r2SCAN+D4 gives ordered Ga0.5Al0.5Te [P-6m2] a volumetric mass density of 4.70 g/cm^3 and an energy above the convex hull of competing phases of 9 meV atom⁻¹.
r2SCAN gives EuZr(PO4)2 [C2/m] an average volume per atom of 14 A^3/atom.
PBE predicts that hafnium tetrabromide [P2/c] (without spin polarization) has a calculated energy band gap of 3.4 eV.
r2SCAN+rVV10 gives BaFrCl3 [I4/mcm] a net spin moment of 0.0 μB/atom.
PBE predicts that Na4EuTe3 [I4/mcm] has a maximum local moment m_max of 6.83 Bohr magnetons, a spontaneous magnetization of 0.32 T, a magnitude of the spin polarisation P at the Fermi energy of 88 % and an energy advantage of parallel spin alignment over the best alternative arrangement of 1 meV per magnetic atom.
r2SCAN+rVV10 gives InAuO2 [P63/mmc] an E_f of -1.2 eV/atom.
r2SCAN predicts that Mo3AuSeI5 [P-1] (without spin polarization) has a calculated minimum vertical gap between the valence and conduction bands of 1.78 eV.
PET-MAD, anharmonic (SCPH), static frequency at 300 K, on a structure that the potential relaxed and DFT didn't predicts that KB2F7 [Pca21] (temperature: 300) has a static SCPH frequency of the lowest zone-center optical mode at 300 K using an MLIP of -18 cm⁻¹.